DFT results

According to r2SCAN, CoPd2Se2 [Ibam] has a formation energy of -0.2 eV/atom.

According to the RPA on the bulk modulus (on r2SCAN's orbitals), AgMg2AlSe4 [I-42m] has a bulk modulus by the RPA of 56 GPa.

At the r2SCAN+rVV10 level, Ni(SH)Br [Pmn21] shows a shear modulus of 33 GPa and a Young's modulus of 83 GPa.

At the PBEsol+DMFT at 600 K with a fixed double counting, paramagnetic level, Hf5Mo2Co8Al5 [I4/mmm] (double counting: fixed, bands: pbesol, kelvin: 600) shows a paramagnet's gap by DMFT of 0.0 eV, a mass enhancement by DMFT of 1.52, an electronic heat capacity coefficient γ by DMFT, per formula unit of 92.6 mJ/(mol K²), a paramagnet's largest lasting local moment along one axis by DMFT of 0.35 μB and a largest instantaneous local moment along one axis by DMFT of 1.81 μB.

According to r2SCAN+rVV10, In2WN2 [P63/mmc] has a volume of 15 Å³/atom.

At the r2SCAN level, EuYBiAuO6 [P-1] shows a shear modulus of 27 GPa and a Young's modulus of 75 GPa.

Experimentally, Cr (Pm-3n) has a density of 7.152 g/cm³ (Cr3Si type). Experimentally, Cr (Im-3m) has a cohesive energy of 4.11 eV per atom (sublimation energy). According to r2SCAN, chromium [Pm-3n] has a density of 7.54 g/cm³, a cohesive energy of 3.13 eV/atom and a states at Fermi level of 0.457 per eV per atom.

According to PET-MAD, harmonic, on a structure that the potential relaxed and DFT didn't, BaZn4O5 [Pmn21] has a lowest optical phonon at Γ (negative if imaginary) by a learned potential of 48 cm⁻¹, a highest phonon at Γ without the LO shift by a learned potential of 649 cm⁻¹, a lowest phonon among the waves that double the cell (negative if imaginary) by a learned potential of 27 cm⁻¹, a most imaginary phonon (negative, or 0 if there is none) by a learned potential of 0 cm⁻¹, a top of the phonon spectrum by a learned potential of 649 cm⁻¹ and a mean phonon frequency by a learned potential of 289 cm⁻¹.

According to r2SCAN, ZrNiAs2 [I-42d] has a density of 7.18 g/cm³, an energy above competing phases of 303 meV/atom, a cohesive energy of 4.55 eV/atom and a states at Fermi level of 0.57 per eV per atom.

At the r2SCAN level, dimolybdenum phosphide [Fm-3m] shows a formation energy of 0.1 eV/atom.

According to r2SCAN+rVV10, RuV2O7 [C2/c] has a formation energy of -2.1 eV/atom.

At the HSE06 level, Be2AlO2N [R3m] shows a calculated least direct gap of 6.87 eV.

At the r2SCAN+U+rVV10 level, VMoF8 [P21/c] shows a volume of 14 Å³/atom.

According to r2SCAN, the (331) face of ZrRuSe [F-43m] has a surface energy of 1.5 J/m2.

According to r2SCAN+rVV10, In2SbAs [P-4m2] has a bulk modulus of 52 GPa.

At the r2SCAN level, Zr2TiMo4CrN3 [P4/mmm] shows a volume of 13 Å³/atom.

At the r2SCAN+U level, CoGaGeO5 [Pnma] shows a calculated band gap of 2.2 eV.

At the r2SCAN+rVV10 level, PtGeTe [Pca21] shows a bulk modulus of 125 GPa.

At the r2SCAN+DMFT at 600 K with a fixed double counting, paramagnetic level, Ti4Ta7Mn [P4/mmm] (double counting: fixed, bands: r2scan, kelvin: 600) shows a paramagnet's gap by DMFT of 0.0 eV, a mass enhancement by DMFT of 1.13, an electronic heat capacity coefficient γ by DMFT, per formula unit of 42.7 mJ/(mol K²), a paramagnet's largest lasting local moment along one axis by DMFT of 0.65 μB and a largest instantaneous local moment along one axis by DMFT of 2.11 μB.

At the r2SCAN level, LuAl3O6 [Cmcm] shows a formation energy of -3.4 eV/atom.

At the PBEsol level, B2 TiZn [Pm-3m] shows a volume of 15 Å³/atom.

At the r2SCAN level, the (201) surface of SrPdSi [P213] shows a work function of 3.4 eV.

According to r2SCAN, CaCuZnMnSe4 [R3m] (remark: the magnetic order is undecided) has a magnetic moment of 0.0 μB/atom.

According to r2SCANh, BaHfSe3 [P63cm] has a formation energy of -2.0 eV/atom.

According to r2SCAN, Be2GeON2 [C2] has a density of 4.38 g/cm³, an energy above competing phases of 69 meV/atom and a cohesive energy of 5.42 eV/atom.

At the r2SCAN level, YAuF6 [P4/mmm] shows a magnetic moment of 0.0 μB/atom.

At the r2SCAN+rVV10 level, the (102) face of CdZnGe2As4 [I-42m] shows an ionization potential of 5.0 eV.

According to r2SCAN, magnesium orthogermanate [Imma] has a formation energy of -2.5 eV/atom.

According to r2SCAN+rVV10, FeSc2TaS6 [P312] has a volume of 19 Å³/atom.

According to r2SCAN, the (100) face of MgMn2Ga [I4/mmm] has a work function of 4.1 eV.

At the r2SCAN level, the (010) face of La2Co3NiB4 [C222] (without spin polarization) shows a surface energy of 1.7 J/m2.

According to r2SCAN, mercuric chromate [Cmcm] has a formation energy of -1.3 eV/atom.